Computed values

compound  symmetry  system  functional  work function [eV]
As2Se6S  C2/m  (101) surface  r2SCAN+D4  5.2
Nb2C  Fd-3m  (210) surface  DFT (r2SCAN)  3.6
Ca2TmCu6Ge6  Fmmm  (031) surface  DFT (r2SCAN)  4.3
PaOs  Pm-3m  (110) surface plane  DFT (r2SCAN)  3.2
BaSrSb3  Pnna  (001) surface plane  r2SCAN+rVV10  3.5
SrInBi2  P4/nmm  (101) surface plane  r2SCAN+rVV10  3.9
HfNb2Re  Immm  (110) surface plane  DFT (r2SCAN)  4.0
SrCu2Sb2  P4/nmm  (110) surface  r2SCAN+rVV10  3.9